Simulation summary

- hexagonal TaN (P$\bar{6}$m2), point defect $\mathrm{Mn_{Ta}}$, rich limits from the elemental reference phases or the onset of spontaneous vacancy formation, neglecting secondary compound phases: r²SCAN (remark: not checked against measurements) solution energy of Mn under Ta-rich conditions, relative to bulk Mn 1.97 eV, solution energy of Mn under N-rich conditions, relative to bulk Mn -0.68 eV